Computed values

r2SCAN on HSE06 geometries predicts that Ca on Hf's site next to interstitial Cu in monoclinic HfO2 in P21/c (charge 0, spin 1/2, about C1 symmetry, nucleus: O with 1 Cu at 1.90 Å, 2 Hf at 2.05 to 2.13 Å and 1 Ca at 2.32 Å, 1.9 Å from the atom with the most spin) (remark: in a test radical the isotropic part was over 25% off the all-electron value) has a ¹⁷O A_iso of -37.8 MHz and an axial component of the ¹⁷O hyperfine tensor, (A∥ − A_iso)/2 of -18.2 MHz.
PBEsol on HSE06 geometries predicts that Hf(Al)-F(O) in α-aluminum(III) oxide (charge +1, spin 1/2, about C1 symmetry, nucleus: O with 4 Al at 1.83 to 2.01 Å, 3.48 Å from the atom with the most spin) has a ¹⁷O A_iso of -22.9 MHz, an axial component of the ¹⁷O hyperfine tensor, (A∥ − A_iso)/2 of -1.84 MHz, a ¹⁷O quadrupole coupling constant of 1.98 MHz and an integrated spin magnetization in the atom's Voronoi volume of 0.018 electrons.
PBEsol on HSE06 geometries gives F(O)-B(Mg) in magnesium monoxide (MgO) (charge +1, spin 1/2, about Cs symmetry, nucleus: O with 1 B at 1.51 Å and 5 Mg at 2.09 to 2.46 Å, 1.51 Å from the atom with the most spin) a ¹⁷O A_iso of -54.5 MHz, an axial component of the ¹⁷O hyperfine tensor, (A∥ − A_iso)/2 of -4.31 MHz, a ¹⁷O quadrupole coupling constant of -4.22 MHz and an integrated spin magnetization in the atom's Voronoi volume of 0.033 electrons.
r2SCAN on HSE06 geometries predicts that a K(Ga) center in β-gallium sesquioxide in C2/m (charge +2, spin 2, on the Ga site with 4 O at a mean 1.84 Å, about C1 symmetry, nucleus: O with 2 Ga at 1.87 to 1.96 Å and 1 K at 2.36 Å, 3.69 Å from the atom with the most spin) (remark: a lower, rearranged state exists; the ground state is unsure; in a test radical the isotropic part was over 25% off the all-electron value) has a ¹⁷O A_iso of -25.4 MHz and an axial component of the ¹⁷O hyperfine tensor, (A∥ − A_iso)/2 of -28.3 MHz.
HSE06 predicts that a Hg(Ti) center in rutile (titanium(IV) oxide) (charge -1, spin 1/2, about Ci symmetry, nucleus: O with 3 Ti at 1.93 to 1.99 Å, 4.59 Å from the atom with the most spin, mean of 4 alike) (remark: this charge is never the stable one) has a ¹⁷O A_iso of -1.95 MHz, an axial component of the ¹⁷O hyperfine tensor, (A∥ − A_iso)/2 of -2.09 MHz, a ¹⁷O quadrupole coupling constant of 1.77 MHz, an asymmetry of the EFG tensor of 0.72, an integrated spin magnetization in the atom's Voronoi volume of 0.012 electrons and a local p-channel spin population (PAW-sphere projection) of 0.011 electrons.
DD-PBE0 on HSE06 geometries predicts that Sn(Si)-S(O) in low quartz (silicon(IV) oxide) (charge +1, spin 1/2, about C1 symmetry, nucleus: O with 2 Si at 1.61 to 1.62 Å, 2.99 Å from the atom with the most spin) has a ¹⁷O A_iso of -5.69 MHz, an axial component of the ¹⁷O hyperfine tensor, (A∥ − A_iso)/2 of -2.11 MHz, a ¹⁷O quadrupole coupling constant of -5.52 MHz and an integrated spin magnetization in the atom's Voronoi volume of 0.012 electrons.
HSE06 predicts that O(i)-Ge(Zr) in monoclinic zirconium(IV) oxide (charge +1, spin 1/2, about C1 symmetry, nucleus: O with 1 O at 1.32 Å and 2 Zr at 2.21 to 2.84 Å, part of the defect and with the most spin) has a ¹⁷O A_iso of -39.0 MHz, an axial component of the ¹⁷O hyperfine tensor, (A∥ − A_iso)/2 of -82.4 MHz, an integrated spin magnetization in the atom's Voronoi volume of 0.463 electrons, an atomic s spin population ρs (PAW sphere) of 0.008 electrons and a local p-channel spin population (PAW-sphere projection) of 0.388 electrons.
HSE06 predicts that P(Ge)-Hf(Ge) in alpha-quartz germanium(IV) oxide (charge 0, spin 1/2, about C1 symmetry, nucleus: O with 2 Ge at 1.73 to 1.77 Å, 1.77 Å from the atom with the most spin) (remark: this charge is never the stable one) has a ¹⁷O A_iso of -106 MHz, an axial component of the ¹⁷O hyperfine tensor, (A∥ − A_iso)/2 of -12.5 MHz, a ¹⁷O quadrupole coupling constant of -7.52 MHz, an asymmetry of the EFG tensor of 0.46, an integrated spin magnetization in the atom's Voronoi volume of 0.081 electrons and an atomic s spin population ρs (PAW sphere) of 0.012 electrons.
r2SCAN on HSE06 geometries predicts that N(O)-N(O) in hexagonal lanthanum sesquioxide in P-3m1 (charge +1, spin 1/2, on the O site with 6 La at a mean 2.73 Å and the O site with 4 La at a mean 2.39 Å, about Cs symmetry, nucleus: O with 4 La at 2.36 to 2.46 Å, 4.8 Å from the atom with the most spin) (remark: this charge is never the stable one; in a test radical the isotropic part was over 25% off the all-electron value) has a ¹⁷O A_iso of -3.39 MHz and an axial component of the ¹⁷O hyperfine tensor, (A∥ − A_iso)/2 of -0.89 MHz.
DD-PBE0 on HSE06 geometries predicts that V(O)-Y(Zr) in ordered Hf0.5Zr0.5O2 in Pc (polar orthorhombic phase, Hf and Zr in alternate (001) planes, charge +2, spin 1/2, on the O site with 1 Hf and 2 Zr at a mean 2.11 Å, about C1 symmetry, nucleus: O with 2 Hf at 2.06 to 2.34 Å, 1 Zr at 2.18 Å and 1 O at 2.30 Å, 2.3 Å from the atom with the most spin) has a ¹⁷O A_iso of -42.5 MHz, an axial component of the ¹⁷O hyperfine tensor, (A∥ − A_iso)/2 of -61.5 MHz, a ¹⁷O quadrupole coupling constant of -6.12 MHz and an integrated spin magnetization in the atom's Voronoi volume of 0.381 electrons.
PBEsol on HSE06 geometries gives Hf(Y)-F(O) in cubic yttrium sesquioxide in Ia-3 (charge -1, spin 1/2, on the Y site with 6 O at a mean 2.28 Å, about C1 symmetry, nucleus: O with 4 Y at 2.22 to 2.30 Å, 4.07 Å from the atom with the most spin) a ¹⁷O A_iso of -14.4 MHz, an axial component of the ¹⁷O hyperfine tensor, (A∥ − A_iso)/2 of -3.25 MHz, a ¹⁷O quadrupole coupling constant of 0.93 MHz and an integrated spin magnetization in the atom's Voronoi volume of 0.064 electrons.
r2SCAN on HSE06 geometries gives N(O)-In(Zn) in zinc monoxide (ZnO) (charge +1, spin 1/2, about C1 symmetry, nucleus: O with 4 Zn at 1.96 to 2.05 Å, 3.19 Å from the atom with the most spin) (remark: in a test radical the isotropic part was over 25% off the all-electron value) a ¹⁷O A_iso of -8.21 MHz and an axial component of the ¹⁷O hyperfine tensor, (A∥ − A_iso)/2 of -8.62 MHz.
PBEsol on HSE06 geometries gives N(O)-N(O) in hafnon (hafnium(IV) silicate) (charge +1, spin 1/2, about C1 symmetry, nucleus: O with 1 Si at 1.62 Å and 2 Hf at 2.07 to 2.40 Å, 2.62 Å from the atom with the most spin) (remark: a lower, rearranged state exists) a ¹⁷O A_iso of 0.39 MHz, an axial component of the ¹⁷O hyperfine tensor, (A∥ − A_iso)/2 of -6.22 MHz, a ¹⁷O quadrupole coupling constant of -2.80 MHz and an integrated spin magnetization in the atom's Voronoi volume of 0.039 electrons.
r2SCAN on HSE06 geometries gives Ti(In)-N(O) in bixbyite diindium trioxide in Ia-3 (charge +1, spin 1/2, on the In site with 6 O at a mean 2.19 Å, about C1 symmetry, nucleus: O with 4 In at 2.14 to 2.23 Å, 2.87 Å from the atom with the most spin) (remark: this charge is never the stable one; in a test radical the isotropic part was over 25% off the all-electron value) a ¹⁷O A_iso of -8.48 MHz and an axial component of the ¹⁷O hyperfine tensor, (A∥ − A_iso)/2 of -5.98 MHz.
PBEsol on HSE06 geometries predicts that Sb on Sn's site next to Zn on Sn's site in rutile SnO2 in P42/mnm (charge 0, spin 1/2, about Cs symmetry, nucleus: O with 2 Sn at 2.13 to 2.16 Å and 1 Zn at 2.27 Å, with the most spin) has a ¹⁷O A_iso of -19.3 MHz, an axial component of the ¹⁷O hyperfine tensor, (A∥ − A_iso)/2 of -74.6 MHz, a ¹⁷O quadrupole coupling constant of -4.77 MHz and an integrated spin magnetization in the atom's Voronoi volume of 0.525 electrons.